Simulation summary

LC-ωPBE-D3(BJ)/SMD//B3LYP-D4 run on Hf–N bond cleavage in Hf(OH)3-NH2 (a cluster model of the oxidized hafnium nitride surface) by F⁻ in aqueous solution, with 3 extra explicit water molecules and 1 M etchant, route where the new group first attaches to the metal (remark: this method missed its lab check; includes the metal's uptake of water; the metal may hold too few waters) finished: Gibbs energy of the reactant complex relative to the separated reactants (25 °C) = -103.5 kJ/mol, Gibbs energy of the first transition state relative to the separated reactants (Hf-F forms, 25 °C) = -71.0 kJ/mol, Gibbs energy of the intermediate relative to the separated reactants (with the bond whole and a new group other than water on the metal, 25 °C) = -140.2 kJ/mol, Gibbs energy of the second transition state relative to the separated reactants (Hf-N breaks, 25 °C) = -91.8 kJ/mol, Gibbs energy of the product complex relative to the separated reactants (25 °C) = -124.1 kJ/mol